We ran r2SCAN on Ge on Ga's site next to In on Ga's site in wurtzite GaN [P63mc] (charge +1) and found that its QTAIM charge of a single N atom 3.6 Å away from the defect centre is -1.61 e, its avg. Bader charge (4 Ga sites, 4.2 Å from defect center) is 1.62 e and its QTAIM charge of a single Ga atom 4.8 Å away from the defect centre is 1.62 e.